DFT results

Formula & Case & Functional & Remark & n-type Schottky barrier shift at the top interface with respect to the stoichiometric case [eV] \\
\hline
a shorted capacitor of polar (Pca21) Hf0.5Zr0.5O2 (111) between Ru(0001) electrodes & 6 cation planes thick, ordered alloy, hcp Ru strained to fit the film, abrupt single-domain model, polarization counted from cubic fluorite, with 1/4 O removed for each outermost cation at its top interface, polarized toward the top interface & r²SCAN+rVV10 & not checked against measurements & -0.16 \\
(001)-oriented polar orthorhombic Hf0.5Zr0.5O2 (space group Pca2_1) between short-circuited (110)-oriented molybdenum electrodes & 8 cation planes thick, ordered alloy, bcc Mo strained to fit the film, single domain, polarization counted from cubic fluorite, with Si in place of all the outermost cations at its top interface, polarized away from the top interface & LDA on r²SCAN+rVV10 geometries & not checked against measurements & -0.11 \\
TiN/o-Hf0.5Zr0.5O2/TiN stack in short circuit ((001)-oriented Pca2_1 film, Ti-terminated (111) electrodes) & 8 cation planes thick, ordered alloy, rock-salt TiN strained to fit the film, abrupt single-domain model, polarization counted from cubic fluorite, with 1 O added for each outermost cation at its top interface, polarized toward the top interface & r²SCAN+rVV10 & not checked against measurements; a band edge is near the Fermi level in r2SCAN+rVV10, so carriers may spill into the film; the reference film became distorted at an interface & -0.24 \\
a shorted capacitor of wurtzite Al0.67Sc0.33N (0001) between Ti-ended TiN(111) electrodes & 8 cation planes thick, ordered alloy with zigzag chains of the rarer cation, rock-salt TiN strained to fit the film, abrupt single-domain model, with 1/3 N removed for each outermost cation at its top interface, polarized away from the top interface & PBEsol on r²SCAN+rVV10 geometries & not checked against measurements; the electrode is strained by up to 5.6%; a band edge may be pinned at the Fermi level & -0.29 \\
(001)-oriented polar orthorhombic Hf0.5Zr0.5O2 (space group Pca2_1) between short-circuited (110)-oriented tungsten electrodes & 8 cation planes thick, ordered alloy, bcc W strained to fit the film, abrupt single-domain model, polarization counted from cubic fluorite, with Y in place of all the outermost cations and 1/2 O removed for each outermost cation at its top interface, polarized away from the top interface & PBEsol on r²SCAN+rVV10 geometries & not checked against measurements & 0.91 \\
Pt(111)/w-Al0.67Sc0.33N(0001)/Pt(111) capacitor in short circuit & 8 cation planes thick, ordered alloy with zigzag chains of the rarer cation, fcc Pt strained to fit the film, single domain, with 1 N added for each outermost cation at its top interface, polarized away from the top interface & PBEsol on r²SCAN+rVV10 geometries & not checked against measurements; an interface reacted & 0.33 \\
Al(111)/w-Al0.67Sc0.33N(0001)/Al(111) capacitor in short circuit & 8 cation planes thick, ordered alloy with zigzag chains of the rarer cation, fcc Al strained to fit the film, abrupt single-domain model, with 1 N added for each outermost cation at its top interface, polarized away from the top interface & RPBE on r²SCAN+rVV10 geometries & not checked against measurements; an electrode reconstructed; an electrode reconstructed in the reference capacitor & 0.50 \\
short-circuited Pt/PbTiO3/Pt heterostructure (tetragonal P4mm film, all layers (001)-oriented) & 17 cation planes thick, ending in TiO2, fcc Pt strained to fit the film, abrupt single-domain model, with Sn in place of all the outermost cations at its top interface, polarized away from the top interface & PBEsol on r²SCAN+rVV10 geometries & not checked against measurements & 0.01 \\